BiAsS3 (space group Pnma), (001) surface, 19.5 Å film by HISS => calculated minimum direct energy gap 1.843 eV
RbLi2YCl6(11-20) surface (space group R-3, rhombohedral), 6.5 Å slab by HSE06 => calculated minimum direct energy gap 6.103 eV
HgZnSeTe (space group Pmn21), (100) surface, 8.5 Å film by N12-SX => calculated minimum direct energy gap 1.870 eV
Hf2Zr2TiSe10 (space group Cm, monoclinic) by rVV10 (remark: doubtful: the gap is so narrow that the bands may be crossed or inverted) => calculated minimum direct energy gap 0.122 eV
Hf2N2O(010) surface (space group P2_1/m, monoclinic), 6.8 Å slab by HISS => calculated minimum direct energy gap 3.571 eV
Bi5SbS3Te6 (space group Cm, monoclinic) by r2SCAN+D3(BJ) => calculated minimum direct energy gap 0.703 eV
MgBe2P2 (space group P-3m1), (11-20) surface, 9.1 Å film by r2SCAN => calculated minimum direct energy gap 1.596 eV
MgBeSe2(110) surface (space group I-42d, tetragonal), 6.0 Å slab by r2SCAN => calculated minimum direct energy gap 2.935 eV
SbSe2 (space group C2/m), sheet, 2 layers by LDA => calculated minimum direct energy gap 1.222 eV
BiIn2Sb3Te9 (space group Cm, monoclinic) by HSE06+D3 => calculated minimum direct energy gap 0.454 eV
BaAlSiF(100) surface (space group P4/nmm, tetragonal), 12.6 Å slab by HISS => calculated minimum direct energy gap 0.420 eV
ordered GaP0.8Sb0.2 (space group I-4, tetragonal) by HSE06 => calculated minimum direct energy gap 2.257 eV